Crystal & Space group & Theory & Result \\
\hline
tetragonal CaIrCoSi2 & I-4m2, #119 & AM05 & DOS within ~0.2 eV of EF 0.345 states/eV per atom \\
rhombohedral Rb3ScCl6 & R-3, #148 & PET-OMat-S (machine-learned potential) & formation energy from the elements -2.23 eV per atom \\